DFT-r2SCAN run on Co-Ni-Cu compound CoNi2Cu in R-3m, No. 166 finished: mean Bader basin volume (Co) = 10.4 Å³, mean Bader basin volume (Ni) = 10.9 Å³, mean Bader basin volume (Cu) = 10.9 Å³
DFT-r2SCAN run on Y2V3Ge4 (yttrium vanadium germanide) in P21/c, No. 14 finished: mean Bader basin volume (Y) = 15.0 Å³, mean Bader basin volume (V) = 12.6 Å³, mean Bader basin volume (Ge) = 22.9 Å³